Calculated properties

According to LAK on r2SCAN geometries, a Ga atom (with a share of the trapped electrons; neighbours O at 1.90, 1.91 and 2.09 Å; nearest metal Zn at 2.52 Å; 1.62 Å from the defect) at an O vacancy (charge 0; the missing O was bonded to 2 Ga and 1 Zn; nearest metals Zn at 1.5 Å, Ga at 1.6 Å, Ga at 2.5 Å, Zn at 3.0 Å and Ga at 3.3 Å) in amorphous Ga-Zn oxide (Ga:Zn = 1:1) (remark: such values missed their lab check; a learned potential made the glass; the sign means little, as η is near 1) has a gallium-71 quadrupolar coupling C_Q of -33.0 MHz and a η (EFG) of 0.98.

At the r2SCAN level, interstitial W in rhombohedral LaAlO3 in R-3c (remark: this charge state isn't settled) shows a Bader charge of the W atom in charge state +1 of 1.14 e and a Bader charge of the W atom in charge state 0 of 0.98 e.

At the r2SCAN+rVV10 level, MeOH adsorbed on hydroxylated monoclinic ZrO2(-111), with 2.3 terminal OH, 2.3 bridging OH and 2.3 H2O per nm² (adsorbed without dissociation, 0.75/nm²) shows a Q_Bader(adsorbate), net of 0.03 e and a VL shift upon adsorption of -0.42 eV.

According to r2SCAN with a full core hole, an O atom (neighbours Ga at 1.80 Å (which has 4 O), Ga at 1.81 Å (4 O)) in amorphous InGaZnO_x (In/Ga/Zn molar ratio 1/4/1) (defect-free melt-quenched model 4, after rearrangement to a lower-energy configuration, 1 eV broadening, energies calibrated against the measured peak of ZnO) (remark: such values missed their lab check; a learned potential made the glass) has a leading-edge position of the O K-edge XAS at σ_abs = 0.25 Mb of 532.10 eV, an E_centroid (O K-edge XAS, 528–548 eV) of 538.47 eV, an oxygen K-edge absorption peak energy (1st of 2 peaks) of 534.7 eV and a hν at the 2nd of 2 O K-edge absorption maxima of 537.5 eV.